Simulation summary

| Crystal | Space group | Functional | ΔH$_f$ [eV/atom] |
|---|---|---|---|
| NaBeP | P6$_3$/mmc, hexagonal | r2SCAN | -0.6 |